## Al2BeS4 (121) surface in I-4
r2SCAN results
specific surface energy: 0.79 J m-2

## AuPdTe4 in P-3m1
r2SCAN results
magnetic moment per atom: 0.00 μ_B/atom

## LaCa4Te5 in I4/m
Meep, on r2SCAN+rVV10 results
wire-grid polarizer extinction ratio at 193 nm: 23.8 dB
wire grid polarizer transmission (193 nm): 29 %

## VCe3O6 in R-3
HSE06 results
calculated VBM–CBM gap: 1.42 eV

## ZnCd2S3 in Imm2
r2SCAN results
hydrostatic piezoelectric charge coefficient: 0.2 pC/N
lowest principal piezoelectric d coefficient (E ∥ polar axis): -3.41 pC/N
maximum shear piezoelectric coefficient: 8.6 pC/N
maximum thickness-shear electromechanical coupling coefficient k²: 2.8 %

## Zr3Nb2Ge3 in P63/mcm
G₀W₀@r2SCAN results
excited-electron lifetime at 2 eV from one-shot GW: 6.3 fs
inelastic mean free path of electrons at 2 eV from one-shot GW: 1.8 nm
inelastic mean free path of electrons at 5 eV from one-shot GW: 0.5 nm
G0W0 hole lifetime at 2 eV: 7.2 fs
inelastic scattering length of holes at 2 eV in the G0W0 approximation: 1.4 nm

## Ti3V in Cmcm
r2SCAN results
ρ: 4.79 g cm⁻³
decomposition energy ΔEd (compound minus competing phases): 1 meV atom⁻¹
crystal binding energy relative to isolated atoms: 4.69 eV atom⁻¹
electronic DOS g(EF): 0.94 per eV per atom

## hexagonal cadmium monosulfide, temperature: 900, bands: hse06, carriers: holes, doping: 19
strained cells' levels (r2SCAN, without spin-orbit coupling) results
deformation potential E_def of the valence band: 1.6 eV

## Sr2GeS4 in P21/m
r2SCAN results
bulk modulus: 36 GPa

## ScMnBi2O6 in P-1
r2SCAN results
E_form: -2.08 eV atom⁻¹

## Mg3Se2S in P-3m1
HSE06 results
calculated minimum direct energy gap: 3.67 eV

## Na2SnF6 (sodium hexafluorostannate(IV)) in P42/mnm
r2SCAN0 results
E_form: -3.00 eV atom⁻¹

## BeLiAs in P4/nmm
r2SCAN+rVV10 results
ρ: 3.52 g cm⁻³
decomposition energy ΔEd (compound minus competing phases): -113 meV atom⁻¹
crystal binding energy relative to isolated atoms: 3.43 eV atom⁻¹
experiment: density = 3.41 g/cm³ (ZrSiS type, single crystal)

## NiMn2Te4 in Fd-3m
r2SCAN results
elastic shear modulus: 21 GPa
Young's modulus: 56 GPa

## Zn3TeSe2 in Cc, temperature: 900, bands: hse06, carriers: holes, doping: 19
perturbation theory (r2SCAN) results
clamped-ion permittivity ε∞ used for AMSET transport calculations: 7.0

## Ag3La2RbTe8 in Cm
r2SCAN+rVV10 results
elastic shear modulus: 13 GPa
Young's modulus: 33 GPa